Simulation summary

PdSbO<sub>4</sub> in P2<sub>1</sub>/c / r²SCAN / density 6.94 g/cm³ / energy above competing phases -4 meV/atom / cohesive energy 4.05 eV/atom
Pr<sub>2</sub>PtZn in Fm-3m / r²SCAN / density 9.18 g/cm³ / energy above competing phases 91 meV/atom / states at Fermi level 0.71 per eV per atom